DFT results

With PBE0-D3(BJ), we obtain for gaseous [NbEt5]2 a shortest Nb-C distance (centre to ligand) of 2.163 Å, a longest Nb-C distance (centre to ligand) of 2.210 Å, an intrinsic atomic orbital charge on the central Nb of 1.30 e, a Bader charge on the central Nb of 2.05 e and a distance between the two central atoms of 5.810 Å.